First-principles data

Calculations on the rhombohedral Ge4As2Te7(0001)/hexagonal lead iodide (0001) [4H polytype] interface, coincidence cell 2 with r2SCAN+rVV10 yield a W_sep of 0.196 J/m2, a shortest interatomic distance across the interface of 3.83 Å and an interface dipole barrier of 0.00699 eV. Calculations on the tetragonal barium titanate (100)/tetragonal strontium peroxide (001) interface with r2SCAN+rVV10 yield a W_sep of 0.693 J/m2. Calculations on the trigonal lanthanum oxide (0001)/orthorhombic La3TaO7(110) interface with r2SCAN+rVV10 yield a W_sep of 1.20 J/m2, a shortest interatomic distance across the interface of 2.24 Å and an interface dipole barrier of 1.29 eV. With r2SCAN+rVV10, we obtain for cobalt(0001) on top of hafnium oxide (101) (tetragonal zirconia type) (remark: this method failed a lab check: a work of adhesion's change between two substrates) a W_sep of 1.30 J/m2, a work of adhesion W_ad (at most 2γ_metal) of 1.30 J/m2 and a wetting angle of 119 deg. With r2SCAN+rVV10, we obtain for the cubic indium antimonide (100)/rhombohedral barium hexafluorostannate (11-20) interface a W_sep of 0.268 J/m2, a shortest interatomic distance across the interface of 2.50 Å and an interface dipole barrier of 0.266 eV. With r2SCAN+rVV10, we obtain for the rhombohedral CaSnF6(01-12)/orthorhombic strontium zinc oxide (001) interface a W_sep of 1.25 J/m2, a shortest interatomic distance across the interface of 2.27 Å and an interface dipole barrier of 0.616 eV. With r2SCAN+rVV10, we obtain for Cmcm CsCuO(110) on Pbcn BiVO4(001) a W_sep of 0.455 J/m2, a shortest interatomic distance across the interface of 3.12 Å and an interface dipole barrier of -2.86 eV. Calculations on Pm-3m AuZn(111) on Fd-3m LiZn(111) with r2SCAN+rVV10 yield a W_sep of 2.72 J/m2, a shortest interatomic distance across the interface of 2.58 Å and a work function difference (AuZn minus LiZn) of 1.68 eV. Calculations on P21/c SrNb2O6(010) on Pnma NdRhO3(100) with r2SCAN+rVV10 yield a W_sep of 2.04 J/m2, a shortest interatomic distance across the interface of 1.94 Å and an interface dipole barrier of -0.00852 eV. Calculations on the hexagonal vanadium aluminum carbide (0001)/cubic palladium(111) interface with r2SCAN+rVV10 yield a W_sep of 5.43 J/m2, a shortest interatomic distance across the interface of 2.30 Å and a work function difference (V2AlC minus Pd) of -0.408 eV. Calculations on I41/a SrZnF4(101) on R-3c Al2O3(01-12) with r2SCAN+rVV10 yield a W_sep of 1.80 J/m2, a shortest interatomic distance across the interface of 1.81 Å and an interface dipole barrier of -0.512 eV. Calculations on the cubic NiMnSb(111)/cubic nickel(111) interface with r2SCAN+rVV10 yield a W_sep of 3.57 J/m2, a shortest interatomic distance across the interface of 2.42 Å and a work function difference (NiMnSb minus Ni) of -1.62 eV. Calculations on the cubic ZrRh3(100)/cubic barium oxide (100) interface, coincidence cell 2 with r2SCAN+rVV10 (remark: this method failed a lab check: work of separation) yield a W_sep of 1.09 J/m2. Calculations on Pbca PdSe2(001) on Fd-3m Ge(110), fit 3 with r2SCAN+rVV10 yield a W_sep of 0.915 J/m2, a shortest interatomic distance across the interface of 2.40 Å and an interface dipole barrier of 0.0726 eV. Calculations on P21/c TaON(100) on P63mc ZnO(10-10) with r2SCAN+rVV10 yield a W_sep of 1.01 J/m2, a shortest interatomic distance across the interface of 1.91 Å and an interface dipole barrier of 0.378 eV. With r2SCAN+rVV10, we obtain for the cubic copper(111)/trigonal boron oxide (01-11) interface (remark: this method failed a lab check: work of separation) a W_sep of 0.352 J/m2. Calculations on the rhombohedral barium titanate (11-20)/trigonal silicon nitride (10-10) interface with r2SCAN+rVV10 yield a W_sep of 2.75 J/m2, a shortest interatomic distance across the interface of 1.67 Å and an interface dipole barrier of -3.21 eV. Calculations on P63/mmc Zr(0001) on Fm-3m Ni(111) with r2SCAN+rVV10 yield a W_sep of 4.83 J/m2, a shortest interatomic distance across the interface of 2.42 Å and a work function difference (Zr minus Ni) of -0.596 eV. With r2SCAN+rVV10, we obtain for the tetragonal trinickel phosphide (110)/hexagonal magnesium(0001) interface a W_sep of 2.23 J/m2, a shortest interatomic distance across the interface of 2.44 Å and a work function difference (Ni3P minus Mg) of 1.01 eV. With r2SCAN+rVV10, we obtain for C2/m AlNbO4(110) on Pnnm RuSb2(010) a W_sep of 0.566 J/m2, a shortest interatomic distance across the interface of 2.93 Å and an interface dipole barrier of 0.388 eV. Calculations on the cubic terbium arsenide (100)/hexagonal tungsten carbide (10-10) interface with r2SCAN+rVV10 yield a W_sep of 2.06 J/m2, a shortest interatomic distance across the interface of 2.04 Å and a work function difference (TbAs minus WC) of -1.50 eV. With r2SCAN+rVV10, we obtain for the cubic lead telluride (100)/rhombohedral NaRhO2(10-14) interface a W_sep of 0.840 J/m2, a shortest interatomic distance across the interface of 2.69 Å and an interface dipole barrier of 0.0897 eV. With r2SCAN+rVV10, we obtain for the cubic lead fluoride (111)/monoclinic arsenic telluride (001) interface a W_sep of 0.296 J/m2, a shortest interatomic distance across the interface of 2.91 Å and an interface dipole barrier of 0.180 eV. Calculations on the hexagonal titanium(0001)/trigonal neodymium oxysulfide (0001) interface, coincidence cell 2 with r2SCAN+rVV10 (remark: this method failed a lab check: work of separation) yield a W_sep of 2.52 J/m2.